Calculated properties

- RbInTe2 (C2/c): DFT-HSE06 calculated band gap 2.2 eV
- LiTl$_{5}$Ag$_{4}$S$_{10}$ (C2/m, No. 12): r2SCAN+rVV10 mass density 7.32 g/cm³, ΔE vs. competing phases 39 meV/atom, atomisation energy per atom 3.13 eV atom⁻¹, DOS at the Fermi level 0.34 per eV per atom
- Ce$_{3}$(PO$_{4}$)$_{4}$ (P1, No. 1): r2SCAN+U bulk modulus K 39 GPa
- Tl$_{2}$HfO$_{3}$ (Cmcm, No. 63): r2SCAN+rVV10 net magnetic moment μ 0.0 μ_B/atom
- Nb9O (Im-3m), (110) surface: DFT-r2SCAN WF 4.3 eV
- Tl$_{2}$NbV$_{5}$O$_{16}$ (P2$_{1}$/m, No. 11): DFT-r2SCAN weighted surface energy γ̄ (Wulff shape) 0.22 J/m2, Wulff area fraction of the main facet family 57 %, flatness of the equilibrium crystal habit 3.16, equilibrium crystal shape (ECS) elongation 1.11, sphericity of the Wulff shape 0.71, formation energy of a 5-nanometer particle -2.351 eV atom⁻¹
- La2Mo6S9 (P-1): DFT-r2SCAN calculated band gap 1.2 eV
- wurtzite CdS (P6$_{3}$mc, No. 186), P dopant on a S site (P$_\text{S}$): the study of a defect (r2SCAN+rVV10, against HSE06's band edges) ΔE$_{f}$ of the defect at midgap under optimal growth conditions for its formation 1.16 eV
- anti-Ruddlesden–Popper Ca$_{4}$Bi$_{2}$O: DFT-r2SCAN atomic volume 26 Å³ per atom
- (102) ordered BeGe$_{0.5}$Si$_{0.5}$N$_{2}$ surface (I$\bar{4}$2m, No. 121): DFT-r2SCAN ionization energy 6.3 eV
- Re$_{5}$Tc$_{2}$CN$_{2}$ (P$\bar{6}$m2, No. 187): DFT-r2SCAN bulk modulus K 403 GPa
- CuP$_{15}$ (P2$_{1}$/m, No. 11): DFT-r2SCAN calculated band gap 1.4 eV
- Mo$_{3}$As (Pm$\bar{3}$n, No. 223), slab: large: RPBE (remark: −1.15 eV on another face) adsorption energy of atomic oxygen at the GGA-RPBE level -0.91 eV
- (111) Tm$_{3}$Rh$_{2}$Ge$_{2}$ surface (Pbcm, No. 57): DFT-r2SCAN WF 3.2 eV
- LiMg$_{2}$Pd$_{2}$ (I4/mmm, No. 139): DFT-r2SCAN formation enthalpy -0.5 eV atom⁻¹
- TlLaS$_{2}$ (R$\bar{3}$m, No. 166): r2SCAN+rVV10 atomic volume 29 Å³ per atom
- Rb3Nb8O12 (I4mm), (001) surface: DFT-r2SCAN surface energy γ 0.2 J/m2
- Ir2AgSn (Fm-3m): DFT-r2SCAN shear modulus of elasticity 61 GPa, tensile modulus 167 GPa
- Rh$_{2}$Ti$_{3}$Cl$_{18}$ (I4$_{1}$22, No. 98): r2SCAN+U formation enthalpy -1.4 eV atom⁻¹
- AlAs (P6$_{3}$mc, No. 186), Ge dopant on an As site (Ge$_\text{As}$): the study of a defect (r2SCAN+rVV10, against HSE06's band edges, with one trapped carrier's self-interaction removed) ΔE$_{f}$ of the defect at midgap under optimal growth conditions for its formation 0.45 eV
- (102) Ni$_{2}$Te surface (P4/nmm, No. 129), NM calculation: DFT-r2SCAN WF 4.4 eV
- (0001) Ba$_{7}$Ta$_{6}$O$_{21}$ surface (R$\bar{3}$m, No. 166): DFT-r2SCAN (remark: on (0001), next to Ba, O and Ta) energy barrier for dissociating gaseous H$_{2}$ on the surface (r²SCAN) 2.05 eV, r²SCAN barrier height ΔE‡ for dissociating adsorbed H$_{2}$ 2.16 eV, r2SCAN TS energy for H$_{2}$ dissociation relative to the gas-phase molecule and clean surface 2.05 eV
- Ba7CuFe8As16O44 (Pm): r2SCAN+U (remark: the magnetic order is undecided) net magnetic moment μ 0.0 μ_B/atom
- YIn2(BO3)3 (P-3c1): evGW0 from r2SCAN E$_{g}$^dir (evGW₀) 6.92 eV
- (121) La$_{2}$Al$_{4}$O$_{9}$ surface (Pbam, No. 55): DFT-r2SCAN surface energy γ 1.2 J/m2
- Na$_{2}$Si$_{2}$O$_{5}$ (I$\bar{4}$, No. 82): DFT-HSE06 calculated band gap 5.4 eV
- BaP10 (Cmc21), Si on P's site: r2SCAN, against HSE06's band edges depth of the donor charge transition level from the CBM 1.20 eV, deepest defect energy level (above the VBM or below the CBM, whichever is closer) 0.97 eV, dopant acceptor ionization energy E$_{A}$ − E$_{V}$ 0.97 eV
- W$_{3}$Mo$_{3}$Ge$_{2}$Si$_{10}$ (Cmmm, No. 65): DFT-r2SCAN net magnetic moment μ 0.0 μ_B/atom
- Ba$_{4}$Ag$_{4}$In$_{16}$H (Pmm2, No. 25), NM calculation: DFT-r2SCAN atomic volume 26 Å³ per atom
- (001) Pd$_{5}$Tl$_{3}$ surface (Pmma, No. 51): DFT-r2SCAN surface energy γ 1.0 J/m2
- AgInTe$_{2}$ (P$\bar{4}$m2, No. 115): r2SCAN+rVV10 mass density 5.94 g/cm³, ΔE vs. competing phases 10 meV/atom, atomisation energy per atom 3.02 eV atom⁻¹ [lab value: AgInTe2 (I-42d): cohesive energy = 2.68 eV per atom (mass spectrometry); AgInTe2 (chalcopyrite, I-42d): density = 6.12 g/cm³ (X-ray)]
- LiNb$_{2}$O$_{4}$H (R$\bar{3}$m, No. 166): DFT-HSE06 calculated E$_{g}$^dir 2.34 eV